{"compound": "m-HfO2", "system": "F_O–Si_Hf complex, lowest-energy structure taken separately for each charge", "method": "DD-r2SCAN", "remark": "the supercell may bias an open shell's anisotropy; not checked against measurements", "P_min (q = 0), lowest principal value of the elastic dipole tensor P_ij (P > 0 for expansion) [eV]": -2.0, "intermediate eigenvalue of the elastic dipole tensor in charge state 0 (positive for lattice expansion) [eV]": 1.6, "maximum eigenvalue of the elastic dipole tensor P_ij for q = 0 (positive = expansive) [eV]": 4.9}
{"compound": "4H-SiC", "system": "Mn_Si center, lowest-energy structure taken separately for each charge", "method": "DD-r2SCAN", "remark": "not checked against measurements", "algebraically smallest eigenvalue of P_ij, the elastic dipole tensor, in the +1 charge state with E_F at the valence-band edge (positive if the crystal expands) [eV]": -0.8, "intermediate principal value of the force dipole tensor (elastic dipole, positive for dilation of the crystal) in the +1 charge state, E_F at the valence band top [eV]": 3.6, "elastic dipole tensor, max. principal value (q = +1, E_F at VBM, > 0 for expansion) [eV]": 3.6}
{"compound": "α-Al2O3", "space_group": "R-3c", "system": "vacancy of O next to interstitial H, in its lowest form at each charge", "method": "HSE06", "remark": "not checked against measurements", "algebraically smallest eigenvalue of P_ij, the elastic dipole tensor, in the -1 charge state with E_F at the valence-band edge (positive if the crystal expands) [eV]": -3.7, "intermediate principal value of the force dipole tensor (elastic dipole, positive for dilation of the crystal) in the -1 charge state, E_F at the valence band top [eV]": 7.0, "elastic dipole tensor, max. principal value (q = -1, E_F at VBM, > 0 for expansion) [eV]": 20.1}